Calculated properties

| Compound | Symmetry | Functional | Plasma frequency [eV] | v_F,rms [×10⁵ m/s] | Electrical resistivity times electron MFP [×10⁻¹⁶ Ω m²] | Minimum plasma energy ħω_p [eV] | Maximum plasma frequency [eV] | Product of bulk resistivity and mean free path (ρ_0λ) along the optimal axis [×10⁻¹⁶ Ω m²] |
|---|---|---|---|---|---|---|---|---|
| ScZrAsP | #123 | DFT (r2SCAN) | 5.12 | 7.54 | 14.6 | 5.04 | 5.26 | 13.7 |